{"formula": "NiSe6IBr", "sg": "P1", "xc": "rVV10", "cell volume per atom [Å³ per atom]": 27.5}